Computed values

compound, symmetry, case, method, remark, result
Ag2ClBr, I-42d, "(110) surface, 10.6 Å film", r2SCAN meta-GGA, -, E_surf 0.10 J/m2
ordered Sb2S0.5Te2.5, -, "Bi-for-Te substitution (BiTe) (site 3 of 3) in a sheet, 1 in 10", r2SCAN meta-GGA, doubtful: this method may have relaxed the cell to another structure than the given one, E_vac − EF 4.99 eV
B1 neodymium mononitride(110), -, 3.5 Å film, DFT (PBEsol), -, computed band gap Eg 0.00 eV
orthorhombic Cs2YbBrCl3, No. 71, -, HSE06 hybrid DFT, -, mean atomic volume 37.6 Å3/atom
tetragonal Sr5AgZn4(101), No. 123, 7.5 Å film, optPBE-vdW, -, electronic density of states near the Fermi level (within about 0.2 eV) 0.834 states/eV per atom
tetragonal Pt3Ag5, No. 123, "Cd-for-Ag substitution (CdAg) (site 2 of 3), 1 in 20", DFT (PBEsol), doubtful, electronic density of states near the Fermi level (within about 0.4 eV) 0.717 states/eV per atom
trigonal LaAgCdP2, No. 156, "neutral P on the Cd site (PCd), 30-atom cell", HSE06 hybrid DFT, -, computed largest spacing between adjacent energy levels near the Fermi level 0.397 eV; computed energy gap between occupied and unoccupied states 0.000 eV
orthorhombic GaAl2PAs2(001), No. 71, 5.7 Å film, r2SCAN meta-GGA, -, electronic density of states near the Fermi level (within about 0.2 eV) 0.453 states/eV per atom
GdH2O2Cl, P21/m, "neutral Gd vacancy, 24-atom cell", DFT (PBEsol), -, computed largest spacing between adjacent energy levels near the Fermi level 1.661 eV; computed energy gap between occupied and unoccupied states 0.772 eV
tetragonal Cu8Sn, No. 139, -, r2SCAN meta-GGA, -, lattice constant a 7.799 angstrom; c 3.724 angstrom
cubic TiPdCuIn, No. 216, -, r2SCAN meta-GGA, -, electronic density of states near the Fermi level (within about 0.2 eV) 0.487 states/eV per atom; mean Fermi velocity ⟨vF⟩ 3.563 10⁵ m/s
monoclinic ordered Zn0.5Cd0.25Hg0.25Te0.25Se0.75, No. 8, -, PBEsol+D3, doubtful: it includes the strain energy of another functional's geometry, formation energy per atom -0.37 eV/atom
orthorhombic Mg2GaBiN4, No. 26, -, r2SCAN meta-GGA, -, K0 129 GPa
Ta2Nb3CN4, P-6m2, "Mo substituting for Nb (site 2 of 2), 1 in 12", HSE06 hybrid DFT, -, ΔE_sub 1.28 eV
monoclinic TiMo2S6, No. 8, "2D slab, 2 layers", HISS, doubtful, valence band maximum below the vacuum level 6.69 eV
trigonal Nb2CN, No. 156, "neutral vacancy on the C sublattice (VC) (site 2 of 2), 32-atom cell", DFT (PBEsol), -, electronic density of states near the Fermi level (within about 0.4 eV) 0.396 states/eV per atom
monoclinic Cu3AuAg6, No. 5, -, r2SCAN meta-GGA, -, crystallographic density Dx 10.94 g/cc; mean nearest-neighbour (NN) spacing 2.744 angstrom; lattice constant a 4.851 angstrom; b lattice parameter 14.12 angstrom; c 4.848 angstrom; β (conventional cell) 108.9 degrees
monoclinic TeAsI, No. 12, "neutral vacancy on the As sublattice (VAs), 36-atom cell", r2SCAN+D3(BJ)-ATM, "doubtful: the moment doesn't fit the electron count, so bands are partly filled on this k-mesh", net μ_spin per cell 0.753 μB; maximum atom-resolved spin moment 0.313 μB
trigonal InSiTe3, No. 162, "Tl-for-Si substitution (TlSi), 25% Tl", TASK, "doubtful: the moment doesn't fit the electron count, so bands are partly filled on this k-mesh", net μ_spin per cell 0.556 μB; maximum atom-resolved spin moment 0.051 μB
triclinic Ta3WMo8, No. 1, "neutral vacancy on the Mo sublattice (VMo) (site 7 of 8), 24-atom cell, from the pure elements", r2SCAN+SOC, doubtful: it includes the strain energy of another functional's geometry, formation energy 3.99 eV
orthorhombic Ti6Co2NiPd3, No. 65, -, r2SCAN meta-GGA, -, electronic density of states near the Fermi level (within about 0.4 eV) 1.143 states/eV per atom; modulus of rigidity (Hill average) 47.33 GPa; E_Hill 130.2 GPa; Poisson's ratio from the Hill-averaged bulk and shear moduli 0.376; polycrystalline P-wave velocity 5.572 km s⁻¹; polycrystalline transverse sound velocity 2.485 km s⁻¹
orthorhombic Sc2PtNiZn4, No. 38, -, PET-OMat-S (machine-learned potential), -, formation energy per atom -0.53 eV/atom
monoclinic Pd3Ni3Ag2Sn4, No. 10, "neutral vacancy on the Sn sublattice (VSn) (site 2 of 2), 24-atom cell", HSE06 hybrid DFT, -, electronic density of states near the Fermi level (within about 0.4 eV) 0.353 states/eV per atom
monoclinic Rb2HOCl(010), No. 11, 6.6 Å film, r2SCAN meta-GGA, -, computed band gap Eg 3.59 eV